crystal & symmetry & system & theory & remark & result \\
\hline
Mo$_3$MnGa$_2$C$_2$ & P3m1 & - & DFT-PBEsol & - & density of states N(E) averaged over approximately E$_F$ ± 0.2 eV 0.491 states/eV per atom; spin polarisation of the electronic states near the Fermi level -34.41 %; G$_{Hill}$ 108.6 GPa; E$_{Hill}$ 276.8 GPa; elastic constant C$_{11}$ 324.2 GPa; elastic constant C$_{12}$ 108.4 GPa \\
Ta$_7$Cr$_6$ & - & (10$\bar{1}$1) surface slab, about 8 Å thick, with W for the outermost Cr & hybrid DFT (HSE06) & - & density of states N(E) averaged over approximately E$_F$ ± 0.2 eV 0.734 states/eV per atom \\
TiCu3 & Pmmn & (100) surface, 4.3 Å film & r2SCAN+D3(BJ) & - & density of states N(E) averaged over approximately E$_F$ ± 0.2 eV 0.961 states/eV per atom \\
elemental rubidium & I4/mmm & (001) surface plane, 16.0 Å film & HISS & doubtful & density of states N(E) averaged over approximately E$_F$ ± 0.2 eV 0.993 states/eV per atom \\
LuPb$_2$ & I4/mmm & (100) surface plane, 5.8 Å film & DFT (r2SCAN) & - & density of states N(E) averaged over approximately E$_F$ ± 0.2 eV 0.953 states/eV per atom \\
Zr3Te & - & (110) film, about 10 Å thick & DFT (r2SCAN) & - & density of states N(E) averaged over approximately E$_F$ ± 0.2 eV 1.002 states/eV per atom \\
Nb2WMo & P4/mmm & (110) surface, 4.5 Å film & DFT (r2SCAN) & doubtful & density of states N(E) averaged over approximately E$_F$ ± 0.2 eV 1.457 states/eV per atom \\
LaPb & I4$_1$/amd & (001) surface plane, 11.0 Å film & DFT-PBEsol & - & density of states N(E) averaged over approximately E$_F$ ± 0.2 eV 0.837 states/eV per atom \\
VSn$_2$ & P6$_4$22 & (0001) surface plane, 12.1 Å film & DFT-PBEsol & doubtful & density of states N(E) averaged over approximately E$_F$ ± 0.2 eV 0.883 states/eV per atom; spin polarisation of the electronic states near the Fermi level 10.05 %; largest on-site spin moment 2.245 μB \\
Sc5Co2 & C2/c & (001) surface, 9.5 Å film & r2SCAN+rVV10 & - & density of states N(E) averaged over approximately E$_F$ ± 0.2 eV 0.962 states/eV per atom \\
Nb4RhPt3 & P4/mmm & - & hybrid DFT (HSE06) & - & density of states N(E) averaged over approximately E$_F$ ± 0.2 eV 0.560 states/eV per atom \\
Ti$_5$Ge & Cmmm & (010) surface plane, 6.4 Å film & hybrid DFT (HSE06) & - & density of states N(E) averaged over approximately E$_F$ ± 0.2 eV 1.613 states/eV per atom \\
LiSrZnF$_6$ & P312 & - & DFT-PBEsol & - & density of states N(E) averaged over approximately E$_F$ ± 0.2 eV 1.045 states/eV per atom; G$_{Hill}$ 21.14 GPa; E$_{Hill}$ 56.44 GPa; elastic constant C$_{11}$ 81.16 GPa; elastic constant C$_{12}$ 44.71 GPa; elastic constant C$_{13}$ 44.39 GPa \\
MoCo8 & I4/mmm & (101) surface, 12.7 Å film & DFT-PBEsol & doubtful & density of states N(E) averaged over approximately E$_F$ ± 0.2 eV 1.303 states/eV per atom; spin polarisation of the electronic states near the Fermi level -52.32 %; largest on-site spin moment 1.647 μB \\
CaHg2 & P6/mmm & (11-20) surface, 4.9 Å film & BLYP & doubtful & density of states N(E) averaged over approximately E$_F$ ± 0.2 eV 0.577 states/eV per atom \\
Hf$_2$CN & P4/nmm & (110) surface plane, 6.8 Å film & mBEEF & - & density of states N(E) averaged over approximately E$_F$ ± 0.2 eV 0.203 states/eV per atom \\
Ta$_2$NbRu$_3$ & P4/mmm & (110) surface plane, 4.3 Å film & DFT-PBEsol & doubtful & density of states N(E) averaged over approximately E$_F$ ± 0.2 eV 1.220 states/eV per atom \\
Rh$_2$Co$_3$Ni & P3m1 & - & hybrid DFT (HSE06) & - & density of states N(E) averaged over approximately E$_F$ ± 0.2 eV 0.415 states/eV per atom; spin polarisation of the electronic states near the Fermi level -27.21 %; largest on-site spin moment 2.223 μB \\
La2Ni2Ga & Cmmm & (100) surface, 7.9 Å film & DFT-PBEsol & - & density of states N(E) averaged over approximately E$_F$ ± 0.2 eV 0.886 states/eV per atom \\
BaNiCu$_2$ & R3m & (11$\bar{2}$0) surface plane, 8.3 Å film & DFT (r2SCAN) & - & density of states N(E) averaged over approximately E$_F$ ± 0.2 eV 0.516 states/eV per atom \\
TiRh5 & Cmmm & (100) surface, 5.7 Å film & r2SCAN+D3(BJ) & - & density of states N(E) averaged over approximately E$_F$ ± 0.2 eV 1.385 states/eV per atom \\
Nb$_6$WPd & I4/mmm & (100) surface plane, 6.9 Å film & HSE12 & - & density of states N(E) averaged over approximately E$_F$ ± 0.2 eV 0.858 states/eV per atom \\
PdPtGe & P63mc & (10-10) surface, 7.1 Å film & hybrid DFT (HSE06) & - & density of states N(E) averaged over approximately E$_F$ ± 0.2 eV 0.381 states/eV per atom \\
Au$_3$In$_4$Sn$_2$ & I$\bar{4}$m2 & (100) surface plane, 9.3 Å film & DFT-PBEsol & - & density of states N(E) averaged over approximately E$_F$ ± 0.2 eV 0.430 states/eV per atom \\
TaSnS$_4$ & C2/m & ultrathin sheet, 5 layers & HSE12 & - & density of states N(E) averaged over approximately E$_F$ ± 0.2 eV 0.294 states/eV per atom \\
CoSeBr & Pmmn & ultrathin sheet, 1 layer & DFT (r2SCAN) & - & density of states N(E) averaged over approximately E$_F$ ± 0.2 eV 0.222 states/eV per atom; largest on-site spin moment 0.196 μB \\
V$_2$Pd$_3$ & Cmcm & - & rev-vdW-DF2 & - & density of states N(E) averaged over approximately E$_F$ ± 0.2 eV 1.316 states/eV per atom \\
YZrP$_2$ & R$\bar{3}$m & (10$\bar{1}$0) surface plane, 6.6 Å film & r2SCAN+D3(BJ) & - & density of states N(E) averaged over approximately E$_F$ ± 0.2 eV 0.626 states/eV per atom \\
SrCaSi$_4$ & I$\bar{4}$m2 & (100) surface plane, 10.8 Å film & hybrid DFT (HSE06) & doubtful & density of states N(E) averaged over approximately E$_F$ ± 0.2 eV 0.304 states/eV per atom \\
ZrMoGe & Pnma & (100) surface plane, 14.0 Å film & hybrid DFT (HSE06) & - & density of states N(E) averaged over approximately E$_F$ ± 0.2 eV 0.416 states/eV per atom \\
V$_2$ZnN & R$\bar{3}$m & (11$\bar{2}$0) surface plane, 5.7 Å film & hybrid DFT (HSE06) & - & density of states N(E) averaged over approximately E$_F$ ± 0.2 eV 0.373 states/eV per atom \\
Pd2PtGe2 & Cmc21 & (100) surface, 7.6 Å film & DFT (r2SCAN) & doubtful & density of states N(E) averaged over approximately E$_F$ ± 0.2 eV 0.352 states/eV per atom \\